Calculated properties

With PET-OMat-S (machine-learned potential), we obtain for MgLaGa (P-62m) a shear modulus (Hill average) of 30.62 GPa, a Young's modulus (Hill average) of 75.75 GPa, an elastic constant C11 of 78.17 GPa, an elastic constant C12 of 27.61 GPa, an elastic constant C13 of 34.24 GPa and an elastic constant C33 of 84.31 GPa.

With PET-OMat-S (machine-learned potential), we obtain for NiRuGe2 (P4/mmm) a shear modulus (Hill average) of 32.87 GPa, a Young's modulus (Hill average) of 92.42 GPa, an elastic constant C11 of 230.7 GPa, an elastic constant C12 of 117.2 GPa, an elastic constant C13 of 139.4 GPa and an elastic constant C33 of 218.8 GPa.

With AM05, we obtain for B4SbAs3 (P-43m) a shear modulus (Hill average) of 113.8 GPa, a Young's modulus (Hill average) of 263.4 GPa, an energy of mixing from BSb and BAs in the F-43m structure of 50.43 meV/atom, a Poisson's ratio (Hill average) of 0.158, a Vickers hardness (empirical estimate) of 17.18 GPa and a longitudinal speed of sound in a polycrystal of 7.121 km/s.

With PET-OMAD-S (machine-learned potential), we obtain for In8Al3GaP12 (P1) a shear modulus (Hill average) of 33.03 GPa, a Young's modulus (Hill average) of 85.64 GPa, a highest zone-centre vibration of the computed cell of 415.1 cm⁻¹, an energy of mixing from In2GaP3 and In2AlP3 in the Cm structure of 0.165 meV/atom, a Poisson's ratio (Hill average) of 0.296 and a Vickers hardness (empirical estimate) of 4.988 GPa.

Calculations on AlIn3AsSb3 (R3m) with DFT-PBEsol yield a shear modulus (Hill average) of 22.22 GPa, a Young's modulus (Hill average) of 57.53 GPa, a highest zone-centre vibration of the computed cell of 303.5 cm⁻¹ and an energy of mixing from Al4AsSb3 and In4AsSb3 in the P-43m structure of 5.790 meV/atom.

With MACE-MPA-0 (machine-learned potential), we obtain for AlNi2As (Pmc2_1) a shear modulus (Hill average) of 44.36 GPa and a Young's modulus (Hill average) of 118.4 GPa.

Calculations on ZrTiC2 (Pmmn) with PET-OMAD-S (machine-learned potential) yield a shear modulus (Hill average) of 157.2 GPa, a Young's modulus (Hill average) of 384.0 GPa, a Poisson's ratio (Hill average) of 0.221, a longitudinal speed of sound in a polycrystal of 8.576 km/s, a transverse speed of sound in a polycrystal of 5.132 km/s and an elastic Debye temperature of 752.5 K.

With PET-OMat-S (machine-learned potential), we obtain for InAl3PAs2Sb (Amm2) a shear modulus (Hill average) of 26.61 GPa, a Young's modulus (Hill average) of 70.25 GPa, a highest zone-centre vibration of the computed cell of 305.7 cm⁻¹, an energy of mixing from In4PAs2Sb and Al4PAs2Sb in the Cmmm structure of 18.02 meV/atom, a Poisson's ratio (Hill average) of 0.320 and a longitudinal speed of sound in a polycrystal of 4.475 km/s.

Calculations on CrAlTi3N5 (Cm) with PET-OMat-S (machine-learned potential) yield a shear modulus (Hill average) of 148.1 GPa, a Young's modulus (Hill average) of 369.0 GPa, a highest zone-centre vibration of the computed cell of 662.5 cm⁻¹, an energy of mixing from Ti3Cr2N5 and Ti3Al2N5 in the C2/m structure of -17.55 meV/atom, a Poisson's ratio (Hill average) of 0.246 and a longitudinal speed of sound in a polycrystal of 9.108 km/s.

Calculations on GaIn2Sb3 (Imm2) with PET-OMat-S (machine-learned potential) yield a shear modulus (Hill average) of 19.27 GPa, a Young's modulus (Hill average) of 49.35 GPa, a Poisson's ratio (Hill average) of 0.281, a Vickers hardness (empirical estimate) of 2.909 GPa, a longitudinal speed of sound in a polycrystal of 3.432 km/s and a transverse speed of sound in a polycrystal of 1.895 km/s.

Calculations on WVN2 (Imm2) with MACE-MPA-0 (machine-learned potential) yield a shear modulus (Hill average) of 143.6 GPa and a Young's modulus (Hill average) of 376.8 GPa.

With MACE-MPA-0 (machine-learned potential), we obtain for Sr4Te3S (Pm-3m) a shear modulus (Hill average) of 22.54 GPa, a Young's modulus (Hill average) of 56.23 GPa, a highest zone-centre vibration of the computed cell of 134.8 cm⁻¹, an energy of mixing from SrTe and SrS in the Fm-3m structure of 65.63 meV/atom, a Poisson's ratio (Hill average) of 0.248 and a longitudinal speed of sound in a polycrystal of 3.881 km/s.

With PET-OMat-S (machine-learned potential), we obtain for Ca3AsBr3 (Pm-3m) a shear modulus (Hill average) of 23.45 GPa, a Young's modulus (Hill average) of 57.37 GPa, an elastic constant C11 of 80.08 GPa, an elastic constant C12 of 11.79 GPa, an elastic constant C44 of 18.16 GPa and a Poisson's ratio (Hill average) of 0.223.

With PET-OMat-S (machine-learned potential), we obtain for Zn3CdMgS5 (R3m) a shear modulus (Hill average) of 25.66 GPa, a Young's modulus (Hill average) of 67.51 GPa, an elastic constant C11 of 95.57 GPa, an elastic constant C12 of 45.32 GPa, an elastic constant C13 of 38.18 GPa and an elastic constant C33 of 115.0 GPa.

With PET-OMat-S+D3(BJ) (machine-learned potential), we obtain for Cd2AsBr (R3m) a shear modulus (Hill average) of 8.36 GPa, a Young's modulus (Hill average) of 22.83 GPa, an elastic constant C11 of 63.82 GPa, an elastic constant C12 of 37.96 GPa, an elastic constant C13 of 11.90 GPa and an elastic constant C33 of 32.49 GPa.

Calculations on SnSi2Ge3 (P3m1) with DFT-PBEsol yield a shear modulus (Hill average) of 43.00 GPa, a Young's modulus (Hill average) of 106.4 GPa, an elastic constant C11 of 127.4 GPa, an elastic constant C12 of 39.89 GPa, an elastic constant C13 of 32.28 GPa and an elastic constant C33 of 145.3 GPa.

Calculations on Ti3Zr2N5 (C2/m) with SevenNet-l3i5 (machine-learned potential) yield a shear modulus (Hill average) of 138.1 GPa, a Young's modulus (Hill average) of 352.8 GPa, a Poisson's ratio (Hill average) of 0.277, a longitudinal speed of sound in a polycrystal of 8.523 km/s, a transverse speed of sound in a polycrystal of 4.732 km/s and an elastic Debye temperature of 712.9 K.

With SevenNet-l3i5 (machine-learned potential), we obtain for Pb2La3Ca3 (R-3m) a shear modulus (Hill average) of 13.44 GPa, a Young's modulus (Hill average) of 35.32 GPa, an elastic constant C11 of 54.05 GPa, an elastic constant C12 of 24.16 GPa, an elastic constant C13 of 18.70 GPa and an elastic constant C33 of 53.87 GPa.

Calculations on Ge5Si3C2 (R3m) with MACE-MPA-0 (machine-learned potential) yield a shear modulus (Hill average) of 33.50 GPa, a Young's modulus (Hill average) of 87.89 GPa, an elastic constant C11 of 128.1 GPa, an elastic constant C12 of 58.86 GPa, an elastic constant C13 of 46.42 GPa and an elastic constant C33 of 140.4 GPa.

With DFT (r2SCAN), we obtain for ZnCdTe2 (Cm) a shear modulus (Hill average) of 18.65 GPa, a Young's modulus (Hill average) of 49.10 GPa, a Poisson's ratio (Hill average) of 0.316, a longitudinal speed of sound in a polycrystal of 3.502 km/s, a transverse speed of sound in a polycrystal of 1.815 km/s and an elastic Debye temperature of 191.0 K.

Calculations on AlScGaInO6 (R3) with MACE-MPA-0 (machine-learned potential) yield a shear modulus (Hill average) of 80.62 GPa, a Young's modulus (Hill average) of 210.8 GPa, an elastic constant C11 of 312.0 GPa, an elastic constant C12 of 144.8 GPa, an elastic constant C13 of 109.3 GPa and an elastic constant C33 of 297.7 GPa.

Calculations on PbCdF4 (R-3m) with DFT-PBE yield a shear modulus (Hill average) of 19.62 GPa, a Young's modulus (Hill average) of 54.34 GPa, an elastic constant C11 of 95.48 GPa and an elastic constant C12 of 68.15 GPa.

With DFT-PBEsol, we obtain for Al3GaSb3As (Amm2) a shear modulus (Hill average) of 29.63 GPa, a Young's modulus (Hill average) of 75.50 GPa, a highest zone-centre vibration of the computed cell of 344.4 cm⁻¹, an energy of mixing from GaAl3As4 and GaAl3Sb4 in the Amm2 structure of 36.76 meV/atom, a Poisson's ratio (Hill average) of 0.274 and a Vickers hardness (empirical estimate) of 4.474 GPa.

Calculations on cubic gallium arsenide with DFT (LDA) yield a shear modulus (Hill average) of 45.99 GPa, a Young's modulus (Hill average) of 114.2 GPa, an elastic constant C11 of 116.7 GPa, an elastic constant C12 of 52.15 GPa, an elastic constant C44 of 58.32 GPa and a Poisson's ratio (Hill average) of 0.242. Experimentally, it has a shear modulus of 48.7 GPa, a Young's modulus of 116 GPa, a C11 of 122.1 GPa (298 K), a C12 of 53.8 GPa (zincblende, 300 K, recommended value), a C44 of 59.4 GPa (zinc blende, 300 K) and a Poisson's ratio of 0.24.

Calculations on Zn4ZrP2As2 (P4/mmm) with PET-MAD-S 1.6 (machine-learned potential) yield a shear modulus (Hill average) of 42.83 GPa, a Young's modulus (Hill average) of 109.3 GPa, an elastic constant C11 of 145.3 GPa, an elastic constant C12 of 39.54 GPa, an elastic constant C13 of 49.98 GPa and an elastic constant C33 of 166.0 GPa.

With PET-OMat-S (machine-learned potential), we obtain for tetragonal TlInTe2 (I4/mcm) a shear modulus (Hill average) of 7.73 GPa, a Young's modulus (Hill average) of 20.26 GPa, an elastic constant C11 of 25.12 GPa, an elastic constant C12 of 15.23 GPa, an elastic constant C13 of 8.64 GPa and an elastic constant C33 of 46.71 GPa.

Calculations on WMoSi4 (C2/m) with MACE-MPA-0 (machine-learned potential) yield a shear modulus (Hill average) of 188.0 GPa and a Young's modulus (Hill average) of 460.4 GPa.

Calculations on Ta4C3P (Pm-3m) with PET-OMat-S (machine-learned potential) yield a shear modulus (Hill average) of 114.7 GPa, a Young's modulus (Hill average) of 299.9 GPa and a highest zone-centre vibration of the computed cell of 514.5 cm⁻¹.

Calculations on TaNbC (P3m1) with PET-OMat-S (machine-learned potential) yield a shear modulus (Hill average) of 100.7 GPa, a Young's modulus (Hill average) of 262.1 GPa, an elastic constant C11 of 400.9 GPa, an elastic constant C12 of 111.5 GPa, an elastic constant C13 of 132.8 GPa and an elastic constant C33 of 422.8 GPa.

Calculations on BiSb3SeTe5 (Cm) with PET-OMat-S (machine-learned potential) yield a shear modulus (Hill average) of 7.18 GPa and a Young's modulus (Hill average) of 17.41 GPa.

With SevenNet-l3i5 (machine-learned potential), we obtain for Ga4In2PSb3As2 (Pm) a shear modulus (Hill average) of 21.83 GPa, a Young's modulus (Hill average) of 56.53 GPa, a highest zone-centre vibration of the computed cell of 310.9 cm⁻¹, an energy of mixing from In2Ga4PAs5 and In2Ga4PSb5 in the Pm structure of 12.81 meV/atom, a Poisson's ratio (Hill average) of 0.295 and a Vickers hardness (empirical estimate) of 3.296 GPa.

Calculations on MoNbTa2Ti4C8 (Pm) with PET-OMAD-S (machine-learned potential) yield a shear modulus (Hill average) of 158.9 GPa, a Young's modulus (Hill average) of 396.9 GPa, a highest zone-centre vibration of the computed cell of 713.2 cm⁻¹, an energy of mixing from Ti2TaNbC4 and Ti2TaMoC4 in the R3m structure of 2.159 meV/atom, a Poisson's ratio (Hill average) of 0.249 and a longitudinal speed of sound in a polycrystal of 7.513 km/s.